- F2 N2 Y3 (R-3m): r2SCAN+D4 mass per unit volume 5.61 g/cm3, ΔE vs. competing phases 35 meV per atom, DOS at E_F 0.15 per eV per atom
- Cs1 Dy1 Sb2 Se4 Te1 (Pnma): r2SCAN+rVV10 mass per unit volume 5.68 g/cm3, ΔE vs. competing phases 31 meV per atom
- Co7 Cu1 Fe8 (Pm-3m): r2SCAN mass per unit volume 8.35 g/cm3, ΔE vs. competing phases 43 meV per atom, cohesive energy of the solid 4.80 eV/atom, DOS at E_F 0.32 per eV per atom
- Nb1 Rb1 S2 (P63/mmc): r2SCAN+rVV10 mass per unit volume 4.81 g/cm3, ΔE vs. competing phases 32 meV per atom, cohesive energy of the solid 4.81 eV/atom
- Mg1 N4 Ti4 (I4/m): r2SCAN mass per unit volume 4.70 g/cm3, cohesive energy of the solid 6.04 eV/atom, DOS at E_F 0.32 per eV per atom
- Fe2 H1 Ni1 (I4mm): r2SCAN mass per unit volume 7.88 g/cm3, ΔE vs. competing phases 49 meV per atom, cohesive energy of the solid 4.08 eV/atom, DOS at E_F 0.39 per eV per atom
- C3 Cd2 Ti5 (R-3m): PBEsol mass per unit volume 6.10 g/cm3, ΔE vs. competing phases 7 meV per atom, DOS at E_F 0.44 per eV per atom
- P3 V2 (C2/m): r2SCAN mass per unit volume 4.89 g/cm3, ΔE vs. competing phases 41 meV per atom, cohesive energy of the solid 4.62 eV/atom, DOS at E_F 0.25 per eV per atom
- Hf2 In6 Li6 Ni8 Pb2 Ti1 Zr5 (Cm): HSE06 mass per unit volume 7.77 g/cm3, ΔE vs. competing phases 146 meV per atom
- In4SeS3 (Pmn21): r2SCAN+rVV10 mass per unit volume 4.36 g/cm3, ΔE vs. competing phases 143 meV per atom, cohesive energy of the solid 3.36 eV/atom
- Ga1 Si1 W1 (P4/nmm): r2SCAN mass per unit volume 10.86 g/cm3, ΔE vs. competing phases 132 meV per atom, cohesive energy of the solid 5.22 eV/atom, DOS at E_F 0.58 per eV per atom
- O8 Pb1 Sn3 (P2): r2SCAN+rVV10 mass per unit volume 7.84 g/cm3, ΔE vs. competing phases 19 meV per atom, cohesive energy of the solid 4.73 eV/atom
- Cr1 I1 O6 Se1 (P3): r2SCAN+U mass per unit volume 4.73 g/cm3, ΔE vs. competing phases -9 meV per atom
- SbTeI (antimony telluride iodide) (C2/m): r2SCAN+D4 mass per unit volume 5.74 g/cm3, ΔE vs. competing phases -24 meV per atom; vs measured: SbTeI (orthorhombic): density 5.96 g/cm³ (X-ray density)
- B3 Hf3 N1 (R-3m): r2SCAN mass per unit volume 12.21 g/cm3, ΔE vs. competing phases 25 meV per atom, cohesive energy of the solid 7.30 eV/atom, DOS at E_F 0.19 per eV per atom
- As1 Mg2 Sb1 Zn1 (P3m1): r2SCAN mass per unit volume 4.66 g/cm3, ΔE vs. competing phases 20 meV per atom, cohesive energy of the solid 2.54 eV/atom